{"formula": "MnFe2F9", "sg": "P4/mmm", "xc": "PBE", "volume per atom [A^3/atom]": 15}
{"formula": "AlHfTaO6", "sg": "P-31c", "xc": "PBE", "volume per atom [A^3/atom]": 11}
{"formula": "Ra2SrUO6", "sg": "R-3", "xc": "r2SCAN", "volume per atom [A^3/atom]": 18}
{"formula": "GdAuGa", "sg": "Pnma", "xc": "r2SCAN", "volume per atom [A^3/atom]": 21}